DFT results

crystal, space group, method, VB1–VB2 splitting [eV]
C32H32N2O4S4, P-1, r2SCAN+rVV10, 0.79
Cs2AuIF8, "Immm, orthorhombic", r²SCAN, 1.15
chlorobenzoic acid, "P-1, triclinic", r2SCAN+rVV10, 0.01
MgZn2Cl6, "Ibam, orthorhombic", r2SCAN+rVV10, 0.00
CdI2-type germanium diiodide, "P-3m1, trigonal", r2SCAN+rVV10, 0.88
Na2Mg3H8, "C2/m, monoclinic", r²SCAN, 0.16
Li4Tb3SbS8, "R-3m, rhombohedral", r²SCAN, 1.13
NaHSe2, "P1, triclinic", r²SCAN, 0.05
AuAlAt4, "I-4, tetragonal", r2SCAN+rVV10, 0.00
KSmS2, "R-3m, rhombohedral", r2SCAN+rVV10, 0.00
K2Pb3(CO3)3F2, P63/mmc, r2SCAN+rVV10, 0.00
Ba3Ga2Bi4, "C2/c, monoclinic", r2SCAN+rVV10, 0.37